Calculated properties

Crystal	Case	Method	Remark	Stable charge with the Fermi level at the VBM of amorphous InGaZn4O7 [e]	Stable charge with the Fermi level at the CBM of amorphous InGaZn4O7 [e]
interstitial O atom in the vicinity of the a-Al2O3/a-InGaZn4O7 interface	in Al2O3 (amorphous), d = 1.4 Å from interface 2, bonded neighbours 2 Al + 1 In and 2 Al + 1 In in charge states +1 and -2, respectively	TASK	one site in one model; shallow levels aren't counted; the defect moves or rebonds away from this site; its depth differs with its charge	0.00	-2